| Compound | System | Method | Remark | Result |
|---|---|---|---|---|
| rutile TiO2 with 1 Al for Ti and 1 F for O in 8 formula units | lowest arrangement found, (110) film at +2% biaxial strain, space group P1, the ideal rutile cell's axes a ≤ b, single domain at 0 K and fixed strain | DFT (PBEsol) | the same calculation in r2SCAN+rVV10 missed its lab check; the cell is polar, so this may be a frozen ferroelectric's response; undoped rutile TiO2 comes out much too soft | effective dielectric constant perpendicular to the film plane over a ±1 MV/cm field range 84.2; out-of-plane induced polarization at 1 MV/cm (stiffer sense) 5.68 μC/cm²; out-of-plane energy storage density at 1 MV/cm (stiffer polarity) 2.71 J/cm³ |
| rutile TiO2 with 2 Ti replaced by In and 2 O by Cl in a supercell of 8 formula units | lowest arrangement found, stress-free, space group Imma, the ideal rutile cell's axes a ≤ b, single domain at 0 K and fixed strain | DFT-LDA | the same calculation in r2SCAN+rVV10 missed its lab check; undoped rutile TiO2 comes out much too soft | large-signal permittivity along b over ±1 MV/cm 91.8; induced polarization ΔP along b at E = 1 MV/cm 8.04 μC/cm²; stored energy density U under an electric field of 1 MV/cm along b 3.73 J/cm³ |
| perovskite SrTiO3 with 3 Y for Sr and 3 Al for Ti in 8 formula units | one quasi-random cell, stress-free, space group P1, pseudocubic axes a ≤ b ≤ c, single domain at 0 K and fixed strain | DFT (PBEsol) | the same calculation in r2SCAN+rVV10 missed its lab check; the cell is polar, so this may be a frozen ferroelectric's response; omits the quantum motion that keeps real SrTiO3 non-polar | a-axis relative permittivity between −1 and +1 MV/cm 85.5; induced polarization along the a axis at 1 MV/cm for the stiffer field polarity 7.13 μC/cm²; energy storage density at 1 MV/cm along the a axis, in the stiffer sense 3.16 J/cm³; field-induced polarization along a at 1 MV/cm (softer sense) 7.84 μC/cm²; energy storage density at 1 MV/cm along the a axis, in the softer sense 3.50 J/cm³ |
| rutile-structured TiO2 with 1 beryllium substituted for titanium and 1 missing oxygen atom per 16 formula units | lowest-energy arrangement identified, unstressed, P1, a ≤ b in the ideal rutile setting, single-domain constant-strain response at 0 K | DFT-LDA | the same calculation in r2SCAN+rVV10 missed its lab check; the rutile cell is partly reconstructed; the rutile cell can't hold a distortion that may lower it; the cell is polar, so this may be a frozen ferroelectric's response; undoped rutile TiO2 comes out much too soft | differential permittivity along c averaged over fields from −1 to +1 MV/cm 147; induced polarization at 1 MV/cm in the stiffer direction along the c axis 11.91 μC/cm²; electrostatic energy density stored under a c-axis field of 1 MV/cm in the stiffer sense 5.50 J/cm³; induced dipole moment per unit volume at 1 MV/cm along +c or −c, whichever is dielectrically softer 13.85 μC/cm²; capacitive energy density at a c-axis field of 1 MV/cm (dielectrically softer polarity) 6.50 J/cm³ |
| perovskite-structured BaSnO3 | (110) film at -2% biaxial strain, space group Imma, pseudocubic axes a ≤ b, single domain at 0 K and fixed strain | DFT-LDA | not checked against measurements; functionals give different space groups | effective dielectric constant perpendicular to the film plane over a ±1 MV/cm field range 18.5; P(1 MV/cm) − P(0) along the film normal 1.55 μC/cm²; out-of-plane energy storage density at 1 MV/cm 0.77 J/cm³ |
| periodic (101) heterostructure of rutile-structured TiO2 and HfO2 | 1 and 1 cation planes in turn, stress-free, space group Pc, the ideal rutile cell's axes, single domain at 0 K and fixed strain | r²SCAN+rVV10 with PBEsol's Born charges and ε∞ | this method missed its lab check; the cell is polar, so this may be a frozen ferroelectric's response; undoped rutile TiO2 comes out much too soft | cross-plane relative permittivity εr between applied fields of ±1 MV/cm 47.3; polarization induced by 1 MV/cm (normal to the layers, in the stiffer sense) 4.10 μC/cm²; energy density stored at 1 MV/cm (normal to the layers, in the stiffer sense) 2.04 J/cm³; polarization induced by 1 MV/cm (normal to the layers, in the softer sense) 4.11 μC/cm²; energy density stored at 1 MV/cm (normal to the layers, in the softer sense) 2.04 J/cm³ |
| rutile-structured TiO2 with 2 aluminum substituted for titanium and 1 missing oxygen atom per 8 formula units | most stable of the arrangements considered, (100) epilayer, +2% equibiaxial strain, symmetry P1, directions of the ideal rutile lattice, one domain at 0 K, strain held constant | DFT-LDA | the same calculation in r2SCAN+rVV10 missed its lab check; undoped rutile TiO2 comes out much too soft | effective dielectric constant perpendicular to the film plane over a ±1 MV/cm field range 29.3; out-of-plane induced polarization at 1 MV/cm (stiffer sense) 2.44 μC/cm²; out-of-plane energy storage density at 1 MV/cm (stiffer polarity) 1.21 J/cm³ |
| perovskite PbTiO3 | (001) film at +1% biaxial strain, space group Amm2, pseudocubic axes a ≤ b, single domain at 0 K and fixed strain | DFT (PBEsol) | the same calculation in r2SCAN+rVV10 missed its lab check; the cell is polar, so this may be a frozen ferroelectric's response | effective dielectric constant perpendicular to the film plane over a ±1 MV/cm field range 163; P(1 MV/cm) − P(0) along the film normal 14.37 μC/cm²; out-of-plane energy storage density at 1 MV/cm 6.94 J/cm³ |
| rutile TiO2 with 2 Zn for Ti and 4 Ta for Ti in 12 formula units | lowest arrangement found, stress-free, space group Cmm2, the ideal rutile cell's axes a ≤ b, single domain at 0 K and fixed strain | r²SCAN+rVV10 with PBEsol's Born charges and ε∞ | this method missed its lab check; undoped rutile TiO2 comes out much too soft | large-signal permittivity along b over ±1 MV/cm 78.2; induced polarization ΔP along b at E = 1 MV/cm 6.84 μC/cm²; stored energy density U under an electric field of 1 MV/cm along b 3.37 J/cm³ |
| anatase TiO2 with 2 Y for Ti and 2 F for O in 8 formula units | lowest arrangement found, stress-free, space group P-1, the ideal anatase cell's axes a ≤ b, single domain at 0 K and fixed strain | DFT-LDA | the same calculation in r2SCAN+rVV10 missed its lab check; the anatase cell is partly reconstructed | large-signal permittivity along b over ±1 MV/cm 56.6; induced polarization ΔP along b at E = 1 MV/cm 4.93 μC/cm²; stored energy density U under an electric field of 1 MV/cm along b 2.43 J/cm³ |
| SrTiO3 (perovskite, 4 f.u.) with 1 Mg-for-Ti and 1 W-for-Ti substitutions | lowest arrangement found, stress-free, space group P-1, pseudocubic axes a ≤ b ≤ c, single domain at 0 K and fixed strain | DFT (PBEsol) | the same calculation in r2SCAN+rVV10 missed its lab check; omits the quantum motion that keeps real SrTiO3 non-polar | a-axis relative permittivity between −1 and +1 MV/cm 120; electric-field-induced polarisation in the a direction at 1 MV/cm 10.49 μC/cm²; Wst (1 MV/cm, E ∥ a) 3.82 J/cm³ |
| Sr4Ti3O10 (Ruddlesden-Popper) | (001) film at 0% biaxial strain, space group Cmce, the ideal Ruddlesden-Popper cell's axes a ≤ b, single domain at 0 K and fixed strain | DFT (PBEsol) | the same calculation in r2SCAN+rVV10 missed its lab check | effective dielectric constant perpendicular to the film plane over a ±1 MV/cm field range 39.8; P(1 MV/cm) − P(0) along the film normal 3.44 μC/cm²; out-of-plane energy storage density at 1 MV/cm 1.72 J/cm³ |
| Sr5Ti4O13 (Ruddlesden-Popper) | (001) film at -3% biaxial strain, space group Ccce, the ideal Ruddlesden-Popper cell's axes a ≤ b, single domain at 0 K and fixed strain | DFT-LDA | the same calculation in r2SCAN+rVV10 missed its lab check | effective dielectric constant perpendicular to the film plane over a ±1 MV/cm field range 78.9; P(1 MV/cm) − P(0) along the film normal 6.90 μC/cm²; out-of-plane energy storage density at 1 MV/cm 3.38 J/cm³ |
| rutile TiO2 | (100) film strained 50% of the way to the lattice of MoO2, space group Pnnm, the ideal rutile cell's axes, single domain at 0 K and fixed strain | r²SCAN+rVV10 with PBEsol's Born charges and ε∞ | this method missed its lab check; undoped rutile TiO2 comes out much too soft | effective dielectric constant perpendicular to the film plane over a ±1 MV/cm field range 153; P(1 MV/cm) − P(0) along the film normal 13.46 μC/cm²; out-of-plane energy storage density at 1 MV/cm 6.40 J/cm³ |
| perovskite-structured KTaO3 | (001) film at 0% biaxial strain, space group Pm-3m, pseudocubic axes a ≤ b, single domain at 0 K and fixed strain | r²SCAN+rVV10 with PBEsol's Born charges and ε∞ | this method missed its lab check; the soft mode is very sensitive to the pseudopotentials | effective dielectric constant perpendicular to the film plane over a ±1 MV/cm field range 136; P(1 MV/cm) − P(0) along the film normal 11.94 μC/cm²; out-of-plane energy storage density at 1 MV/cm 4.77 J/cm³ |
| rock-salt MgO supercell with 8 of its 16 Mg atoms replaced by Sr | one special quasirandom structure, stress-free geometry, space group P1, pseudocubic a ≤ b ≤ c, mechanically clamped single domain at 0 K | r²SCAN+rVV10 with PBEsol's Born charges and ε∞ | not checked against measurements; r2SCAN+rVV10 misses the rise in permittivity seen in real (Be,Mg)O films | large-signal permittivity along b over ±1 MV/cm 14.8; ΔPb at 1 MV/cm (stiffer polarity) 1.20 μC/cm²; ESD at 1 MV/cm along b (stiffer bias polarity) 0.60 J/cm³; induced polarization along b at 1 MV/cm for the field polarity with the larger response 1.24 μC/cm²; energy storage density at 1 MV/cm along b, in the softer direction 0.62 J/cm³ |